First-principles data

compound  space group  theory  formation energy per atom [eV/atom]
Au₅Cu₃  Amm2, no. 38  r²SCAN  0.0
InZnPd₂Pt₄Mg₈  P2/m, no. 10  HSE06  -0.7